Computed values

Formula & Space group & Method & Result \\
\hline
lithium strontium orthosilicate & P3$_1$21, No. 152 & r2SCAN meta-GGA & rms atomic displacement of lithium per Cartesian direction at 0 K 0.078 angstrom; rms atomic displacement of strontium per Cartesian direction at 0 K 0.039 angstrom; rms atomic displacement of silicon per Cartesian direction at 0 K 0.041 angstrom; rms atomic displacement of oxygen per Cartesian direction at 0 K 0.056 angstrom \\
BaYCuFeO5 & P4mm & r²SCAN+U & rms atomic displacement of barium per Cartesian direction at 0 K 0.037 angstrom; rms atomic displacement of yttrium per Cartesian direction at 0 K 0.036 angstrom; rms atomic displacement of copper per Cartesian direction at 0 K 0.039 angstrom; rms atomic displacement of iron per Cartesian direction at 0 K 0.038 angstrom; rms atomic displacement of oxygen per Cartesian direction at 0 K 0.058 angstrom \\